{"formula": "Bi2Sb2S3Te2Se", "sg": "Cm", "case": "sheet, 1 layer", "xc": "RPBE+D3", "remark": "doubtful", "valence band maximum below the vacuum level [eV]": 4.83}
{"formula": "PtPdSe2S2", "case": "atomically thin sheet", "xc": "GGA-PBE", "valence band maximum below the vacuum level [eV]": 5.28}
{"formula": "(11-20) hexagonal HCdOCl surface", "sg": "P6_3mc, No. 186", "case": "slab thickness = 3.7 Å", "xc": "DFT-LDA", "valence band maximum below the vacuum level [eV]": 7.79}
{"formula": "ordered HfS1.5Se0.5", "case": "atomically thin sheet", "xc": "rev-vdW-DF2", "valence band maximum below the vacuum level [eV]": 6.32}
{"formula": "(11-20) hexagonal Sn2KAsBr2 surface", "sg": "P-6m2, No. 187", "case": "slab thickness = 8.3 Å", "xc": "GGA-PBEsol", "valence band maximum below the vacuum level [eV]": 4.04}
{"formula": "(010) monoclinic GaIn3As2Sb2 surface", "sg": "Cm, No. 8", "case": "slab thickness = 8.8 Å", "xc": "r²SCAN", "valence band maximum below the vacuum level [eV]": 4.95}
{"formula": "monoclinic MoTeSe", "sg": "C2/m, No. 12", "case": "atomically thin sheet, 1-layer-thick film", "xc": "DFT-LDA", "valence band maximum below the vacuum level [eV]": 5.15}
{"formula": "(10-10) rhombohedral ordered Hf0.5Zr0.5C surface", "sg": "R-3m, No. 166", "case": "slab thickness = 3.8 Å", "xc": "GGA-PBE", "valence band maximum below the vacuum level [eV]": 3.67}
{"formula": "(010) monoclinic InAl5As6 surface", "sg": "Cm, No. 8", "case": "slab thickness = 12.2 Å", "xc": "GGA-PBEsol", "valence band maximum below the vacuum level [eV]": 5.29}
{"formula": "(001) rock-salt lead(II) selenide surface", "case": "slab thickness = 12.2 Å", "xc": "HSE06@PBE", "valence band maximum below the vacuum level [eV]": 4.64}
{"formula": "(11-20) rhombohedral ordered InP0.5As0.5 surface", "sg": "R3m, No. 160", "case": "slab thickness = 6.4 Å", "xc": "PBE+D3(BJ)", "valence band maximum below the vacuum level [eV]": 4.88}
{"formula": "SnTiHf2S8", "case": "atomically thin sheet", "xc": "GGA-PBE", "valence band maximum below the vacuum level [eV]": 6.38}
{"formula": "(100) orthorhombic Ga3NAs2 surface", "sg": "Imm2, No. 44", "case": "slab thickness = 7.6 Å", "xc": "GGA-PBE", "valence band maximum below the vacuum level [eV]": 5.21}
{"formula": "CdSiNSb", "sg": "P3m1", "case": "(11-20) surface, 9.8 Å film", "xc": "GGA-PBEsol", "valence band maximum below the vacuum level [eV]": 4.77}
{"formula": "(11-20) trigonal SnSi2 surface", "sg": "P3m1, No. 156", "case": "film thickness: 8.2 Å, termination: H", "xc": "GGA-PBE", "valence band maximum below the vacuum level [eV]": 4.59}
{"formula": "(001) monoclinic ordered Ge0.5Si0.5O2 surface", "sg": "P2_1/c, No. 14", "case": "slab thickness = 9.4 Å", "xc": "PBE+D3(BJ)", "valence band maximum below the vacuum level [eV]": 6.95}